First-principles data

We ran PBEsol on an antimony-for-germanium substitution (SbGe) in a sheet of GeTiO₃ (1 in 6) and found that its net spin moment of the cell is 1 μB and its largest spin moment on one atom is 0.115 μB.